Calculated properties

zinc-blende AlP was studied in Boltzmann equation in r²SCAN, where its off-diagonal share of the lattice thermal conductivity at 300 K from r2SCAN Boltzmann transport equals 0.00 %, its ratio of maximum to minimum directional lattice thermal conductivity at 300 K from the Boltzmann transport equation with the r2SCAN functional equals 1.00, its lattice thermal conductivity along the least conductive direction at 300 K (BTE, r2SCAN) equals 106.58 W/(m K), its average phonon linewidth-to-frequency ratio at 300 K from the Boltzmann transport equation with r2SCAN equals 0.30 % and its isotropic average of the lattice thermal conductivity at 300 K at the r2SCAN level equals 106.58 W/(m K). Experimentally, it has a thermal conductivity of 90 W/(m K) (zincblende, 298 K).
monoclinic HgZn2S3 [Cc] was studied in Boltzmann equation in r²SCAN, where its off-diagonal share of the lattice thermal conductivity at 300 K from r2SCAN Boltzmann transport equals 6.35 %, its ratio of maximum to minimum directional lattice thermal conductivity at 300 K from the Boltzmann transport equation with the r2SCAN functional equals 1.49, its lattice thermal conductivity along the least conductive direction at 300 K (BTE, r2SCAN) equals 1.67 W/(m K), its average phonon linewidth-to-frequency ratio at 300 K from the Boltzmann transport equation with r2SCAN equals 2.13 % and its isotropic average of the lattice thermal conductivity at 300 K at the r2SCAN level equals 2.11 W/(m K).
Within Boltzmann equation in r²SCAN, tetragonal ZnBeSe2 [I-42d] is found to have an off-diagonal share of the lattice thermal conductivity at 300 K from r2SCAN Boltzmann transport of 0.98 %, a ratio of maximum to minimum directional lattice thermal conductivity at 300 K from the Boltzmann transport equation with the r2SCAN functional of 1.02, a lattice thermal conductivity along the least conductive direction at 300 K (BTE, r2SCAN) of 17.70 W/(m K), an average phonon linewidth-to-frequency ratio at 300 K from the Boltzmann transport equation with r2SCAN of 0.55 % and an isotropic average of the lattice thermal conductivity at 300 K at the r2SCAN level of 17.8 W/(m K).
Within Boltzmann equation in r²SCAN+rVV10, trigonal RbPSe3 [P3121] is found to have an off-diagonal share of the lattice thermal conductivity at 300 K from r2SCAN Boltzmann transport of 56.98 %, a ratio of maximum to minimum directional lattice thermal conductivity at 300 K from the Boltzmann transport equation with the r2SCAN functional of 1.56, a lattice thermal conductivity along the least conductive direction at 300 K (BTE, r2SCAN) of 0.25 W/(m K), an average phonon linewidth-to-frequency ratio at 300 K from the Boltzmann transport equation with r2SCAN of 7.00 % and a κl,avg (300 K, phonon BTE, r2SCAN) of 0.30 W/(m K).
trigonal Ca2Ga2SeS4 [P-3m1] was studied in Boltzmann equation in r²SCAN+rVV10, where its off-diagonal share of the lattice thermal conductivity at 300 K from r2SCAN Boltzmann transport equals 2.07 %, its κ_lat anisotropy (most conductive over least conductive direction) at T = 300 K in r2SCAN with a dispersion correction equals 6.43, its lattice thermal conductivity along the least conductive direction at 300 K (BTE, r2SCAN) equals 1.65 W/(m K), its mode-averaged phonon linewidth normalized by frequency at 300 K in r2SCAN with van der Waals corrections equals 1.4 % and its κl,avg (300 K, phonon BTE, r2SCAN) equals 7.64 W/(m K).
Within Boltzmann equation in r²SCAN, orthorhombic NaSi2N3 [Cmc21] is found to have an off-diagonal share of the lattice thermal conductivity at 300 K from r2SCAN Boltzmann transport of 1.00 %, a ratio of maximum to minimum directional lattice thermal conductivity at 300 K from the Boltzmann transport equation with the r2SCAN functional of 1.24, a κ_lat along the lowest-conductivity axis (T = 300 K, r²SCAN) of 34.16 W/(m K), an average phonon linewidth-to-frequency ratio at 300 K from the Boltzmann transport equation with r2SCAN of 0.60 % and a κl,avg (300 K, phonon BTE, r2SCAN) of 38.76 W/(m K).
Within Boltzmann equation in r²SCAN+rVV10, tetragonal SrTh2Te5 [I4/mcm] is found to have an off-diagonal share of the lattice thermal conductivity at 300 K from r2SCAN Boltzmann transport of 25.73 %, a κ_lat anisotropy (most conductive over least conductive direction) at T = 300 K in r2SCAN with a dispersion correction of 2.59, a lattice thermal conductivity along the least conductive direction at 300 K (dispersion-corrected r2SCAN) of 0.27 W/(m K), a mode-averaged phonon linewidth normalized by frequency at 300 K in r2SCAN with van der Waals corrections of 7.0 % and a κl,avg (300 K, phonon BTE, r2SCAN) of 0.56 W/(m K).
monoclinic Y2O2(O2) [C2/m] was studied in Boltzmann equation in r²SCAN, where its off-diagonal share of the lattice thermal conductivity at 300 K from r2SCAN Boltzmann transport equals 1.00 %, its ratio of maximum to minimum directional lattice thermal conductivity at 300 K from the Boltzmann transport equation with the r2SCAN functional equals 1.21, its lattice thermal conductivity along the least conductive direction at 300 K (BTE, r2SCAN) equals 15.49 W/(m K), its average phonon linewidth-to-frequency ratio at 300 K from the Boltzmann transport equation with r2SCAN equals 1.20 %, its κl,avg (300 K, phonon BTE, r2SCAN) equals 17.51 W/(m K) and its r²SCAN κl,avg at T = 300 K and grain size d = 20 nm equals 6.58 W/(m K).
Within Boltzmann equation in r²SCAN, rhombohedral Sr4PtO6 [R-3c] is found to have an off-diagonal share of the lattice thermal conductivity at 300 K from r2SCAN Boltzmann transport of 9.25 %, a ratio of maximum to minimum directional lattice thermal conductivity at 300 K from the Boltzmann transport equation with the r2SCAN functional of 1.22, a lattice thermal conductivity along the least conductive direction at 300 K (BTE, r2SCAN) of 3.44 W/(m K), an average phonon linewidth-to-frequency ratio at 300 K from the Boltzmann transport equation with r2SCAN of 1.89 % and an isotropic average of the lattice thermal conductivity at 300 K at the r2SCAN level of 3.69 W/(m K).
ilmenite-type ZnTiO3 was studied in Boltzmann equation in r²SCAN, where its off-diagonal share of the lattice thermal conductivity at 300 K from r2SCAN Boltzmann transport equals 9.17 %, its ratio of maximum to minimum directional lattice thermal conductivity at 300 K from the Boltzmann transport equation with the r2SCAN functional equals 1.20, its lattice thermal conductivity along the least conductive direction at 300 K (BTE, r2SCAN) equals 5.37 W/(m K), its average phonon linewidth-to-frequency ratio at 300 K from the Boltzmann transport equation with r2SCAN equals 3.19 %, its κl,avg (300 K, phonon BTE, r2SCAN) equals 6.09 W/(m K) and its r²SCAN κl,avg at T = 300 K and grain size d = 50 nm equals 3.6 W/(m K).
Within Boltzmann equation in r²SCAN, tetragonal Be2SnGeAs4 [I-4] is found to have an off-diagonal share of the lattice thermal conductivity at 300 K from r2SCAN Boltzmann transport of 0.21 %, a lattice thermal conductivity anisotropy κ_max/κ_min at 300 K (r2SCAN) of 1.19, a κ_lat along the lowest-conductivity axis (T = 300 K, r²SCAN) of 26.8 W/(m K), a mode-averaged phonon linewidth normalized by frequency at 300 K with the r2SCAN meta-GGA of 0.3 % and a κl,avg (300 K, phonon BTE, r2SCAN) of 30.24 W/(m K).
Within Boltzmann equation in r²SCAN+rVV10, orthorhombic CdBe2Se3 [Fdd2] is found to have an off-diagonal share of the lattice thermal conductivity at 300 K from r2SCAN Boltzmann transport of 3.41 %, a ratio of maximum to minimum directional lattice thermal conductivity at 300 K from the Boltzmann transport equation with the r2SCAN functional of 1.05, a lattice thermal conductivity along the least conductive direction at 300 K (BTE, r2SCAN) of 6.58 W/(m K), an average phonon linewidth-to-frequency ratio at 300 K from the Boltzmann transport equation with r2SCAN of 0.84 % and a κl,avg (300 K, phonon BTE, r2SCAN) of 6.74 W/(m K).
monoclinic Lu2Mo4O15 [P21/c] was studied in Boltzmann equation in r²SCAN, where its off-diagonal share of the lattice thermal conductivity at 300 K from r2SCAN Boltzmann transport equals 37.22 %, its lattice thermal conductivity anisotropy κ_max/κ_min at 300 K (r2SCAN) equals 1.37, its κ_lat along the lowest-conductivity axis (T = 300 K, r²SCAN) equals 1.00 W/(m K), its mode-averaged phonon linewidth normalized by frequency at 300 K with the r2SCAN meta-GGA equals 4.3 % and its κl,avg (300 K, phonon BTE, r2SCAN) equals 1.23 W/(m K).
Within Boltzmann equation in r²SCAN, monoclinic Sr2VN3 [C2/c] is found to have an off-diagonal share of the lattice thermal conductivity at 300 K from r2SCAN Boltzmann transport of 23.36 %, a ratio of maximum to minimum directional lattice thermal conductivity at 300 K from the Boltzmann transport equation with the r2SCAN functional of 1.49, a lattice thermal conductivity along the least conductive direction at 300 K (BTE, r2SCAN) of 1.47 W/(m K), an average phonon linewidth-to-frequency ratio at 300 K from the Boltzmann transport equation with r2SCAN of 3.40 % and an isotropic average of the lattice thermal conductivity at 300 K at the r2SCAN level of 1.73 W/(m K).
olivine-type Mg2GeS4 was studied in Boltzmann equation in r²SCAN+rVV10, where its off-diagonal share of the lattice thermal conductivity at 300 K from r2SCAN Boltzmann transport equals 7.24 %, its ratio of maximum to minimum directional lattice thermal conductivity at 300 K from the Boltzmann transport equation with the r2SCAN functional equals 1.84, its lattice thermal conductivity along the least conductive direction at 300 K (BTE, r2SCAN) equals 3.41 W/(m K), its average phonon linewidth-to-frequency ratio at 300 K from the Boltzmann transport equation with r2SCAN equals 1.59 % and its κl,avg (300 K, phonon BTE, r2SCAN) equals 4.81 W/(m K).
tetragonal Ga2SiSe [I-42d] was studied in Boltzmann equation in r²SCAN, where its off-diagonal share of the lattice thermal conductivity at 300 K from r2SCAN Boltzmann transport equals 1.18 %, its ratio of maximum to minimum directional lattice thermal conductivity at 300 K from the Boltzmann transport equation with the r2SCAN functional equals 1.10, its lattice thermal conductivity along the least conductive direction at 300 K (BTE, r2SCAN) equals 10.74 W/(m K), its average phonon linewidth-to-frequency ratio at 300 K from the Boltzmann transport equation with r2SCAN equals 0.83 % and its κl,avg (300 K, phonon BTE, r2SCAN) equals 11.46 W/(m K).
orthorhombic Mg3CdO4 [Pmn21] was studied in Boltzmann equation in r²SCAN+rVV10, where its off-diagonal share of the lattice thermal conductivity at 300 K from r2SCAN Boltzmann transport equals 1.37 %, its ratio of maximum to minimum directional lattice thermal conductivity at 300 K from the Boltzmann transport equation with the r2SCAN functional equals 1.35, its lattice thermal conductivity along the least conductive direction at 300 K (BTE, r2SCAN) equals 18.21 W/(m K), its average phonon linewidth-to-frequency ratio at 300 K from the Boltzmann transport equation with r2SCAN equals 0.74 % and its κl,avg (300 K, phonon BTE, r2SCAN) equals 20.87 W/(m K).
Within Boltzmann equation in r²SCAN, CuCdAlTe3 [Cm] is found to have an off-diagonal share of the lattice thermal conductivity at 300 K from r2SCAN Boltzmann transport of 0.98 %, a ratio of maximum to minimum directional lattice thermal conductivity at 300 K from the Boltzmann transport equation with the r2SCAN functional of 1.28, a lattice thermal conductivity along the least conductive direction at 300 K (BTE, r2SCAN) of 4.89 W/(m K), an average phonon linewidth-to-frequency ratio at 300 K from the Boltzmann transport equation with r2SCAN of 1.52 % and an isotropic average of the lattice thermal conductivity at 300 K at the r2SCAN level of 5.42 W/(m K).
tetragonal In2AlBi3 [I-4m2] was studied in Boltzmann equation in r²SCAN+rVV10, where its off-diagonal share of the lattice thermal conductivity at 300 K from r2SCAN Boltzmann transport equals 1.27 % and its mode-averaged phonon linewidth normalized by frequency at 300 K in r2SCAN with van der Waals corrections equals 1.0 %.
Within Boltzmann equation in r²SCAN, monoclinic Ag2Ga2SeS3 [C2] is found to have an off-diagonal share of the lattice thermal conductivity at 300 K from r2SCAN Boltzmann transport of 15.38 %, a ratio of maximum to minimum directional lattice thermal conductivity at 300 K from the Boltzmann transport equation with the r2SCAN functional of 1.21, a lattice thermal conductivity along the least conductive direction at 300 K (BTE, r2SCAN) of 0.70 W/(m K), a mode-averaged phonon linewidth normalized by frequency at 300 K with the r2SCAN meta-GGA of 4.0 % and an isotropic average of the lattice thermal conductivity at 300 K at the r2SCAN level of 0.764 W/(m K).
Within Boltzmann equation in r²SCAN, trigonal Bi2Mg4O9 [P-3c1] is found to have an off-diagonal share of the lattice thermal conductivity at 300 K from r2SCAN Boltzmann transport of 4.83 %, a ratio of maximum to minimum directional lattice thermal conductivity at 300 K from the Boltzmann transport equation with the r2SCAN functional of 1.21, a lattice thermal conductivity along the least conductive direction at 300 K (BTE, r2SCAN) of 7.49 W/(m K), an average phonon linewidth-to-frequency ratio at 300 K from the Boltzmann transport equation with r2SCAN of 1.33 % and an isotropic average of the lattice thermal conductivity at 300 K at the r2SCAN level of 8.02 W/(m K).
monoclinic OsSbTe [P21/c] was studied in Boltzmann equation in r²SCAN+rVV10, where its off-diagonal share of the lattice thermal conductivity at 300 K from r2SCAN Boltzmann transport equals 0.35 %, its ratio of maximum to minimum directional lattice thermal conductivity at 300 K from the Boltzmann transport equation with the r2SCAN functional equals 1.15, its lattice thermal conductivity along the least conductive direction at 300 K (BTE, r2SCAN) equals 20.67 W/(m K), its average phonon linewidth-to-frequency ratio at 300 K from the Boltzmann transport equation with r2SCAN equals 0.17 % and its κl,avg (300 K, phonon BTE, r2SCAN) equals 22.20 W/(m K).
monoclinic Mg3Te2S [Cc] was studied in Boltzmann equation in r²SCAN+rVV10, where its off-diagonal share of the lattice thermal conductivity at 300 K from r2SCAN Boltzmann transport equals 1.34 %, its ratio of maximum to minimum directional lattice thermal conductivity at 300 K from the Boltzmann transport equation with the r2SCAN functional equals 1.21, its lattice thermal conductivity along the least conductive direction at 300 K (BTE, r2SCAN) equals 6.35 W/(m K), its average phonon linewidth-to-frequency ratio at 300 K from the Boltzmann transport equation with r2SCAN equals 0.92 % and its average lattice thermal conductivity at 300 K (r2SCAN+rVV10) equals 7.08 W/(m K).
tetragonal PtS was studied in Boltzmann equation in r²SCAN, where its off-diagonal share of the lattice thermal conductivity at 300 K from r2SCAN Boltzmann transport equals 0.09 %, its ratio of maximum to minimum directional lattice thermal conductivity at 300 K from the Boltzmann transport equation with the r2SCAN functional equals 1.03, its lattice thermal conductivity along the least conductive direction at 300 K (BTE, r2SCAN) equals 73.60 W/(m K), its mode-averaged phonon linewidth normalized by frequency at 300 K with the r2SCAN meta-GGA equals 0.2 % and its κl,avg (300 K, phonon BTE, r2SCAN) equals 75.15 W/(m K).
tetragonal ZrOS [P4/nmm] was studied in Boltzmann equation in r²SCAN, where its off-diagonal share of the lattice thermal conductivity at 300 K from r2SCAN Boltzmann transport equals 1.39 %, its ratio of maximum to minimum directional lattice thermal conductivity at 300 K from the Boltzmann transport equation with the r2SCAN functional equals 1.82, its lattice thermal conductivity along the least conductive direction at 300 K (BTE, r2SCAN) equals 10.44 W/(m K), its average phonon linewidth-to-frequency ratio at 300 K from the Boltzmann transport equation with r2SCAN equals 0.94 %, its κl,avg (300 K, phonon BTE, r2SCAN) equals 16.16 W/(m K) and its r²SCAN κl,avg at T = 300 K and grain size d = 20 nm equals 7.68 W/(m K).
Within Boltzmann equation in r²SCAN, orthorhombic SrZnO2 [Pnma] is found to have an off-diagonal share of the lattice thermal conductivity at 300 K from r2SCAN Boltzmann transport of 6.30 %, a ratio of maximum to minimum directional lattice thermal conductivity at 300 K from the Boltzmann transport equation with the r2SCAN functional of 1.66, a lattice thermal conductivity along the least conductive direction at 300 K (BTE, r2SCAN) of 3.90 W/(m K), an average phonon linewidth-to-frequency ratio at 300 K from the Boltzmann transport equation with r2SCAN of 2.70 % and an isotropic average of the lattice thermal conductivity at 300 K at the r2SCAN level of 5.22 W/(m K).
SnVO4 [Cmmm] was studied in Boltzmann equation in r²SCAN, where its off-diagonal share of the lattice thermal conductivity at 300 K from r2SCAN Boltzmann transport equals 2.52 % and its average phonon linewidth-to-frequency ratio at 300 K from the Boltzmann transport equation with r2SCAN equals 2.05 %.
Within Boltzmann equation in r²SCAN, triclinic CaAs2P [P-1] is found to have an off-diagonal share of the lattice thermal conductivity at 300 K from r2SCAN Boltzmann transport of 3.17 % and an average phonon linewidth-to-frequency ratio at 300 K from the Boltzmann transport equation with r2SCAN of 1.73 %.
wurtzite-derived MgGeN2 was studied in Boltzmann equation in r²SCAN, where its off-diagonal share of the lattice thermal conductivity at 300 K from r2SCAN Boltzmann transport equals 0.00 %, its ratio of maximum to minimum directional lattice thermal conductivity at 300 K from the Boltzmann transport equation with the r2SCAN functional equals 1.08, its lattice thermal conductivity along the least conductive direction at 300 K (BTE, r2SCAN) equals 62.58 W/(m K), its mode-averaged phonon linewidth normalized by frequency at 300 K with the r2SCAN meta-GGA equals 0.4 % and its isotropic average of the lattice thermal conductivity at 300 K at the r2SCAN level equals 65.4 W/(m K).
Within Boltzmann equation in r²SCAN+rVV10, monoclinic NbIBr2Cl [C2/m] is found to have an off-diagonal share of the lattice thermal conductivity at 300 K from r2SCAN Boltzmann transport of 5.79 %, a ratio of maximum to minimum directional lattice thermal conductivity at 300 K from the Boltzmann transport equation with the r2SCAN functional of 5.59, a lattice thermal conductivity along the least conductive direction at 300 K (BTE, r2SCAN) of 0.61 W/(m K), an average phonon linewidth-to-frequency ratio at 300 K from the Boltzmann transport equation with r2SCAN of 2.32 % and an average lattice thermal conductivity at 300 K (r2SCAN+rVV10) of 1.56 W/(m K).
cubic CaY2O4 [Fd-3m] was studied in Boltzmann equation in r²SCAN, where its off-diagonal share of the lattice thermal conductivity at 300 K from r2SCAN Boltzmann transport equals 2.72 %, its ratio of maximum to minimum directional lattice thermal conductivity at 300 K from the Boltzmann transport equation with the r2SCAN functional equals 1.00, its lattice thermal conductivity along the least conductive direction at 300 K (BTE, r2SCAN) equals 16.72 W/(m K), its average phonon linewidth-to-frequency ratio at 300 K from the Boltzmann transport equation with r2SCAN equals 1.29 % and its isotropic average of the lattice thermal conductivity at 300 K at the r2SCAN level equals 16.7 W/(m K).
Within Boltzmann equation in r²SCAN, Ca3GeO [Pnma] is found to have an off-diagonal share of the lattice thermal conductivity at 300 K from r2SCAN Boltzmann transport of 15.27 %, a ratio of maximum to minimum directional lattice thermal conductivity at 300 K from the Boltzmann transport equation with the r2SCAN functional of 1.12, a lattice thermal conductivity along the least conductive direction at 300 K (BTE, r2SCAN) of 2.66 W/(m K), an average phonon linewidth-to-frequency ratio at 300 K from the Boltzmann transport equation with r2SCAN of 2.34 % and an isotropic average of the lattice thermal conductivity at 300 K at the r2SCAN level of 2.85 W/(m K).